* triclinic ReSb5O12(SO4)4 (P-1, no. 2): HSE06, on the structure from r2SCAN+rVV10 high-frequency dielectric constant (HSE06) 3.55
* Cs2PtTe2 (C2/m): HSE06, on the structure from r2SCAN+rVV10 high-frequency dielectric constant (HSE06) 5.99
* rhombohedral BaSr4O5 (R-3m, no. 166): HSE06, on the structure from r2SCAN+rVV10 high-frequency dielectric constant (HSE06) 3.51
* rhombohedral AlSiS3 (R-3, no. 148): HSE06, on the structure from optB86b-vdW high-frequency dielectric constant (HSE06) 5.77